Simulation summary

Task: estimate the TASK on r2SCAN geometries result for InSb (F-43m) with Ge on 6.25% of the In sites (9.0×10²⁰ cm⁻³) (periodic array of neutral dopants, at the undoped r2SCAN+rVV10 lattice, no spin-orbit coupling) (remark: not checked against measurements).
Answer: electron–dopant scattering potential (rms matrix element × cell volume) for states 0.96 Å⁻¹ apart and 0.72 eV from the band edge 150 eV Å³

Q: What does r²SCAN give for an O atom (bonded to 1 In and 3 Zn; 3.18 Å from the defect) at interstitial H (charge -1; as a hydroxyl; nearest metals Zn at 2.3 Å, In at 2.5 Å, In at 2.7 Å, In at 2.8 Å and In at 2.9 Å) in amorphous In-Zn oxide (In:Zn = 2:1) (remark: not checked against measurements; a learned potential made the glass; it may ionize in a larger cell; metals trap two of the electrons, and in HSE06 such forms are almost never as stable as charge +1; without the cell's charged background, about 0.2 eV higher per unit of positive charge; with the core hole its sign may differ)?
A: The O 1s XPS binding energy shift (initial-state approximation) referenced to the mean of all O sites in the defect-free film is -0.12 eV and the initial-state chemical shift of the O 1s XPS binding energy from the same atom's defect-free value is -0.02 eV.

Q: What does r²SCAN give for a free-standing 0.87 nm thick (111) film of TiSi2 in Fddd (with a the shortest axis and c the longest, 14 atomic layers, both faces Si-terminated and cut 0.28 Å above the next Si layer, with 4.4 O atoms/nm² adsorbed in an ordered layer on the top face) (remark: not checked against measurements; partly reconstructed from the ideal cut; for the clean film: partly reconstructed from the ideal cut)?
A: The surface binding energy per adsorbed O atom with respect to ½ O2 (negative if favourable, not ZPE-corrected) is -3.88 eV.

Q: What does DD-PBE0 on HSE06 geometries give for Hf-site Ti neighboring Hf-site Zr in monoclinic hafnium oxide (charge -1, spin 1/2, about C1 symmetry, nucleus: Hf with 7 O at 2.07 to 2.26 Å, 3.41 Å from the atom with the most spin)?
A: The N↑ − N↓ in the atom's Voronoi cell is 0.002 electrons.

Q: What does r2SCAN ΔSCF on r2SCAN+rVV10 geometries give for a surface Si atom (bonded to 3 N, and to N of the adsorbate; 0.2 Å below the adsorbate-free surface's top heavy atom; Si-N 1.63 to 1.79 Å, Si-adsorbate N 1.85 Å) beside intact adsorbed Sn(NMe2)4 on bare β-Si3N4(0001) (coverage 0.67 per nm²) (remark: its lab check passed, but had no case like this; the surface is metastable, as it has a lower form)?
A: The Si 2p3/2 BE (vs. E_vac of the adsorbate-free surface, one-point calibration to experiment) is 106.88 eV, the ΔBE(Si 2p3/2) vs. the substrate peak is 0.07 eV, the initial-state component of the Si 2p3/2 binding energy shift with respect to the substrate line is 0.11 eV and the final-state contribution to the Si 2p3/2 core-level shift relative to the substrate peak is -0.04 eV.

Task: estimate the DD-r2SCAN result for a substitutional In impurity neighboring a substitutional S impurity in germanium-I (most stable configuration of each charge state) (remark: one charge would lose its carrier to a band).
Answer: acceptor level (0/-) above E_v 0.70 eV, pressure derivative of the (0/-1) level position above the valence-band maximum -8 meV/GPa and pressure coefficient of E_C − ε(0/-1) 56 meV/GPa

Q: What does LAK on r2SCAN geometries give for Si-doped α-Ga2O3 (space group R-3c), 1.56% Si on the Ga sublattice, 6.5×10²⁰ cm⁻³ (regularly spaced neutral dopants, constrained to the pristine r2SCAN cell, no SO coupling) (remark: the same calculation in HSE06 missed its lab check)?
A: The calculated carrier-induced bandgap shift at matched electron density (undoped host, uniform neutralising background) is -0.006 eV, the optical effective mass of the undoped host with the same number of electrons added in a jellium background is 0.376 mₑ and the bare plasma energy of the jellium-doped host at the same electron density is 1.54 eV.

Q: What does DD-PBE0 on HSE06 geometries give for Al-site Ca neighboring N-site O in w-aluminum nitride (charge +1, spin 1/2, about C1 symmetry, nucleus: Al with 4 N at 1.86 to 1.94 Å, 1.94 Å from the atom with the most spin)?
A: The ²⁷Al nuclear quadrupole coupling constant (NQCC) is 9.25 MHz and the N↑ − N↓ in the atom's Voronoi cell is -0.001 electrons.

Task: estimate the HISS result for Au on In's site in bixbyite In2O3 in Ia-3 (on the In site with 6 O neighbours at a mean 2.18 Å, net spin 1 μB at charge +1 and 0 μB at charge 0, in a metastable form at charge 0) (remark: one charge is never the lowest (negative U); such values missed their lab check).
Answer: relaxation energy in charge state +1, from the equilibrium geometry of charge state 0 1.22 eV, Huang–Rhys factor for lattice relaxation after the charge-state change 0 → +1, evaluated in charge state +1 31, effective phonon frequency ħΩ for charge state +1 in the +1/0 configuration coordinate diagram 36 meV, relaxation energy in charge state 0, from the equilibrium geometry of charge state +1 1.39 eV, Huang–Rhys factor for lattice relaxation after the charge-state change +1 → 0, evaluated in charge state 0 43 and effective phonon frequency ħΩ for charge state 0 in the +1/0 configuration coordinate diagram 29 meV

Task: estimate the RPBE//rev-vdW-DF2 result for the reaction Rh(acac)(cod)* → Rh(CH3C(O)CHC(CH2)O)(cod)* + H* on Rh(211) precovered with 11.2 B per nm² (1.78 nm² cell, acac: acetylacetonate, cod: 1,5-cyclooctadiene) (remark: the surface itself rearranges; the reactant is unbound in this method, so this means little).
Answer: E_a from the adsorbed reactant 0.63 eV

Task: estimate the r2SCAN with semicore states result for an O atom (bonded to 2 In and 1 Ga at 1.85 to 2.10 Å) in amorphous phase of In-Ga-Zn-O with 5:1:6 cation stoichiometry (defect-free, melt-quenched sample 7) (remark: such values missed their lab check; a learned potential made the glass).
Answer: NQCC C_Q for ¹⁷O 5.79 MHz

Task: estimate the ωB97M-V//ωB97X-D3(BJ) result for the gas-phase abstraction Pt(MeCp)(CH3)3 + F → Pt(MeCp)(CH2)(CH3)2 + HF (remark: this method missed its lab check on transition metals' reaction enthalpies).
Answer: reaction enthalpy ΔH_r (298 K) -143.2 kJ mol⁻¹, ΔG of reaction at 100 °C and 1 bar -151.0 kJ mol⁻¹, ΔG of reaction at 200 °C and 1 bar -153.5 kJ mol⁻¹, ΔG of reaction at 300 °C and 1 bar -156.2 kJ mol⁻¹ and ΔG of reaction at 400 °C and 1 bar -158.9 kJ mol⁻¹

Q: What does PBEsol on rescaled r2SCAN geometries (VASP) give for interstitial Na at the intrinsic stacking fault on (111) in C in Fd-3m (charge +1) (remark: not checked against measurements)?
A: The ΔE_seg, most favourable site in the fault, negative values favouring segregation is -3.046 eV.

Q: What does ωB97M-V//ωB97X-D3(BJ) give for the gas-phase protolysis Co(EtCp)2 + HCOOH → Co(EtCp)(HCOO) + EtCpH (EtCpH: 1-ethylcyclopentadiene) (remark: this method missed its lab check on activation energies)?
A: The 298 K activation enthalpy along the spin-quartet route from the free reactants is 49.1 kJ mol⁻¹.

Task: estimate the PBE0-D3(BJ)/SMD//B3LYP-D4 with no outer waters result for the aqueous conversion of [Fe(C6H4O2)(OH)(H2O)2]⁻ (distorted trigonal bipyramidal, quintet, ligand bound by 2 phenolic O) to [Fe(C6H4O2)(OH)(H2O)]⁻ (tetrahedral, quintet, ligand bound by 2 phenolic O) (balanced by liquid water; ligand, in any protonation state: catecholate) (remark: not checked against measurements).
Answer: ΔG° at 25 °C -4.9 kJ mol⁻¹

Task: estimate the HSE06 on r2SCAN geometries result for an In atom (neighbours O at 2.07, 2.12, 2.14, 2.19 and 2.26 Å; nearest metal Ga at 2.95 Å; 2.86 Å from the defect) at interstitial H (charge +1; as a hydroxyl; nearest metals Ga at 2.5 Å, In at 2.9 Å, In at 2.9 Å, Ga at 3.0 Å and Ga at 3.2 Å) in amorphous indium gallium oxide with an atomic In:Ga ratio of 1:2 (remark: such values missed their lab check, which had only other elements; a learned potential made the glass; the structure isn't a minimum in HSE06).
Answer: ¹¹⁵In NMR quadrupolar coupling parameter C_Q 211 MHz and EFG asymmetry parameter η 0.85

Q: What does LAK on r2SCAN geometries give for heavily titanium-doped ZnO (P63mc, 6.25% of the zinc replaced, 2.6×10²¹ dopant atoms/cm³) (q = 0 dopants in a periodic supercell, undoped-host r2SCAN lattice parameters, site symmetry C_s, scalar-relativistic) (remark: not checked against measurements; another form is close in energy, and other methods may prefer it)?
A: The electron Fermi energy referenced to the conduction band edge is 1.648 eV.

Q: What does r2SCAN with half a core hole give for an O atom (neighbours Ga at 1.82 Å (which has 4 O), Zn at 1.99 Å (5 O), Zn at 2.04 Å (6 O), Ga at 2.29 Å (5 O)) in amorphous gallium zinc oxide with an atomic Ga:Zn ratio of 5:1 (quenched structure 3, no defects, broadening of 1 eV, energy axis shifted so the ZnO peak matches experiment) (remark: such values missed their lab check; a learned potential made the glass)?
A: The leading-edge position of the O K-edge XAS at σ_abs = 0.25 Mb is 532.30 eV, the spectral centroid E_c of the oxygen K-edge absorption in the range 528 to 548 eV is 539.17 eV, the O K-edge NEXAFS peak position (1st of 2) is 534.9 eV and the energy of the 2nd of 2 peaks in the O K-edge XANES is 540.9 eV.

Task: estimate the PBEsol on r2SCAN+rVV10 geometries result for a free-standing (010) film of 6 cation layers cut from brookite (Pbca) TiO2 (indexed on a 9.2 × 5.4 × 5.1 Å cell, with 2 H2O taken up on each face per 47 Å² cell) (remark: the same calculation in r2SCAN+rVV10 missed its lab check).
Answer: E_surf (mean of both faces, relative to the crystal and free H2O at 0 K) 0.14 J/m² and [E(slab + n H2O) − E(bare slab) − n E(H2O)]/n -1.188 eV

Q: What does r2SCAN with semicore states give for a Ga atom (bonded to 4 O at 1.82 to 1.89 Å) (the 4th highest in coupling of 4 such) in amorphous form of Ga2O3 (defect-free, melt-quenched sample 8) (remark: such values missed their lab check; a learned potential made the glass)?
A: The nuclear quadrupole coupling constant C_Q of ⁷¹Ga is -24.3 MHz.

Task: estimate the optB86b-vdW on r2SCAN geometries result for Sn diffusion via vacancies in cubic PtAl2 (platinum dialuminide) in Fm-3m (substitutional on the Al site, paired with V_Al) (remark: not checked against measurements).
Answer: vacancy–solute binding energy, positive for attraction 0.24 eV

Q: What does HSE06 on r2SCAN geometries give for an In atom (bonded to 6 O; 3.29 Å from the defect) at interstitial H (charge -1; as H on metal; nearest metals Zn at 1.7 Å, Ga at 2.0 Å, In at 2.2 Å, In at 2.3 Å and Zn at 2.9 Å) in amorphous phase of In-Ga-Zn-O with 2:3:1 cation stoichiometry (remark: such values missed their lab check, which had only other elements; a learned potential made the glass; usually not the lowest form at this charge)?
A: The ¹¹⁵In NMR quadrupolar coupling parameter C_Q is 191 MHz.

Task: estimate the DD-r2SCAN result for a Si-on-Hf antisite neighboring a Si-on-Hf antisite in hafnon (hafnium silicate) (most stable configuration of each charge state) (remark: not checked against measurements).
Answer: transition level (0/2-) above E_v 4.98 eV, pressure derivative of the (0/-2) level position above the valence-band maximum 70 meV/GPa and pressure coefficient of E_C − ε(0/-2) -45 meV/GPa

Task: estimate the ωB97M-V/C-PCM//B3LYP-D4 result for the reaction in which H2O2 in water oxidizes the gallium–phosphorus bond of the GaP model cluster Ga(OH)2(H2O)-PH2 (microsolvated by 4 additional H2O, c(etchant) = 1 mol/L, oxidation in multiple steps) (remark: this method missed its lab check; includes the metal's uptake of water; the metal may hold too few waters).
Answer: complexation free energy at 25 °C (reactant complex minus separated reactants) -16.8 kJ mol⁻¹, ΔG(separated reactants → TS1) for Ga-O formation with 2 H transfers at 25 °C 23.6 kJ mol⁻¹, free energy of intermediate 1 (bond not yet cleaved, new ligand other than water bound to the metal) at 25 °C with respect to the separated reactants -9.3 kJ mol⁻¹, Gibbs energy ΔG at 25 °C of transition state 2 (2 hydrogen transfers) referenced to infinitely separated reactants 60.2 kJ mol⁻¹, G(INT2) − G(separated reactants) at 25 °C (bond intact, new non-aqua ligand on the metal) -0.3 kJ mol⁻¹ and Gibbs free energy of the product complex relative to the separated reactants at 25 °C -358.5 kJ mol⁻¹

Task: estimate the HSE06-D3(BJ)//r2SCAN+rVV10 result for the reaction La(acnac)* + Cl* + Hacnac(g) → La(acnac)2* + HCl(g) (acnac = 4-iminopent-2-en-2-olate) at a top La atom (originally bonded to 8 Cl) on (10-10) LaCl3 (cell area 1.96 nm²) (remark: not checked against measurements).
Answer: energy change on ligand uptake 0.04 eV

Task: estimate the HSE06-D3(BJ)//r2SCAN+rVV10 with a ωB97M-V cluster correction result for the reaction O-SiH(NMe2)2* + glycol → O-SiH(NMe2)(OCH2CH2OH)* + HNMe2 (co-reactant's ligand exchange; following O-H* + SiH(NMe2)3 → O-SiH(NMe2)2* + HNMe2; the grafted Si is bonded to one O of the surface) on α-cristobalite SiO2(101) with a single-silanol surface concentration of 4.9 × 10¹⁴ cm⁻² (simulation cell of area 1.63 nm²) (remark: r2SCAN+rVV10 missed its lab check on barriers).
Answer: energy barrier relative to the adsorbed reactants 0.94 eV, ΔE_TS (vs. separated reactants) -0.04 eV and activation barrier for the reverse reaction, starting from the adsorbed products 1.26 eV

Q: What does PBEsol on r2SCAN+rVV10 geometries give for a freestanding Hf0.5Zr0.5O2 membrane with (-111) faces and 6 cation layers, derived from the monoclinic P21/c polymorph (Hf and Zr in alternate planes, bare, doped with 1 Ta for Hf and 1 N for O per 44 Å² cell, dopants in the outermost cation layer) (remark: not checked against measurements)?
A: The solution energy, taking up monoclinic TaON and giving off monoclinic HfO2 is 0.065 eV per Ta and the doping-induced change in the vacuum level difference (dopant-side surface minus opposite surface) is -0.23 eV.

Task: estimate the GGA-PBEsol result for anatase TiO2 with 1 Ga for Ti and 1 Sb for Ti in 16 formula units (lowest arrangement found, stress-free) (remark: the same calculation in r2SCAN+rVV10 missed its lab check; these methods wrongly put other TiO2 phases below rutile).
Answer: energy difference ΔE relative to the rutile structure -23.5 meV per formula unit

Q: What does HSE give for an O atom (bonded to 1 Si at 1.61 Å and 1 As at 1.83 Å with an angle of 114°; bonded to the added As; 3.0 Å into the amorphous SiO2 from the interface at the Si face (0001) of 4H-SiC) at a Si dangling bond (backed by three O) with As in place of the Si (charge 0; 4.7 Å into the amorphous SiO2 from the interface at the Si face (0001) of 4H-SiC) in a stack of SiO2/4H-SiC structure with polar interfaces (remark: one small model of the interface)?
A: The ground-state IAO charge of O is -0.87 e.

Q: What does RPBE give for a single Mn adatom on Ag(111) under 1.5% of biaxial compression (remark: the same calculation in r2SCAN+rVV10 missed its lab check on metal adatoms)?
A: The adatom adsorption energy, E_ads = E(slab+atom) − E(slab) − E(atom) is -1.347 eV.

Task: estimate the HSE result for Ge on Si's site near the interface of HfO2/SiO2 on Si(001) (1.2 Å into the amorphous SiO2 from interface 2, the first interface of SiO2 with HfO2, at a site bonded to 4 O) (remark: one site in one model; this method missed its lab check).
Answer: Fermi contact coupling of 73Ge at the atom carrying the most spin, charge state -1 -479.0 MHz

Task: estimate the harmonic transition-state theory on rev-vdW-DF2 result for the reaction NH3* + Cl* → NH2* + HCl* on Al/Cu-terminated η2-CuAl(001) (axes b < c < a) (remark: this method missed its lab check on barriers).
Answer: base-10 logarithm of the per-site reverse rate constant in s⁻¹ at 300 °C and unit coverages 8.5